Simulation summary

| Crystal | Symmetry | Method | Remark | Result |
|---|---|---|---|---|
| Y₃In | #139 | r²SCAN | - | density of states at the Fermi energy 0.70 per eV per atom |
| Sc₆CBi₂ | #225 | r²SCAN | - | Curie point Tc 316 K; mean-field critical temperature 514 K; Weiss temperature θW 514 K; magnon energy bandwidth 589 meV |
| Er₅Mo₂O₁₂ | #5 | HSE | 4f moments left out | largest absolute integrated magnetization in any Mo atomic sphere 0.48 μ_B |
| Ba4PbTeBr2 | P2/m | r2SCAN+rVV10 | - | interband ε2 at 3 eV 3.6; interband ε2 at 5 eV 5.0 |
| InSnTe3 | P-31m | r2SCAN+rVV10 | - | electron effective mass 0.26 m_0 |
| Y2ZnAl | P4/mmm | r²SCAN | - | formation energy -0.43 eV/atom |
| Ca₂MnO₄ | #139 | r2SCAN+U | - | net spin moment 0.00 μ_B/atom |
| C₂₄H₂₂Cl₆N₆O₄Zn | #5 | r2SCAN+rVV10 shifted to the HSE06 gap | - | refractive index extrapolated to infinite wavelength 1.72; ε_inf 2.95; real refractive index (589 nm) 1.75; birefringence in the long-wavelength limit 0.183; Δn at 589 nm 0.201; Abbe number Vd 31 |
| KH2Cl3 | C2/c | r²SCAN | - | electron effective mass along a direction 10° from [100] 0.42 m_0; effective mass of electrons along the crystallographic b axis 0.43 m_0; electron effective mass along a direction 10° from the reciprocal axis c* 0.51 m_0 |
| Ca3MnN3 | Cmcm | r²SCAN | - | ⟨q_Bader⟩(Ca) 1.43 e; ⟨q_Bader⟩(Mn) 0.80 e; ⟨q_Bader⟩(N) -1.69 e |
| ZrNbAg₂Ge₄ | #99 | r²SCAN | - | interband ε2 at 3 eV 15; interband ε2 at 5 eV 13 |
| Ce₄C₂Br₅ | #71 | r2SCAN+rVV10 | - | formation energy -1.60 eV/atom |